DFT results

1. tetragonal silver lead fluoride Ag₅PbF₈ (space group I4̄): r²SCAN magnetic moment 0.00 μ_B/atom
2. monoclinic Cu₆SnSi₂S₉ (space group Cc): r²SCAN magnetic moment 0.00 μ_B/atom
3. monoclinic uranium tantalum oxide UTaO₅ (space group C2/c): r2SCAN+U magnetic moment 0.00 μ_B/atom
4. monoclinic RbKNa₂Bi₂Si₂O₇(CO₃)₂ (space group P2): r2SCAN+rVV10 magnetic moment 0.00 μ_B/atom